Calculated properties

* H-passivated Si(110) (one H per top Si atom) in which 4.8 H/nm² have been swapped for F, removal of one surface atom as SiF(g), in-plane supercell area: 1.25 nm2: r2SCAN+rVV10 (remark: not checked against measurements; an upper bound) removal energy (at the easiest site found, with any ligands taken from the surface) 5.65 eV